Computed values

MoOCl4 adsorbed on amorphous SiO2 with 4.1 OH per nm², coverage 0.69 per nm², intact
functional: r²SCAN+rVV10
remark: this method missed its lab check; one small patch, and a learned potential made the glass; the surface is metastable, as it has a lower form
adsorption energy E<sub>ads</sub> (negative = exothermic): -0.96 eV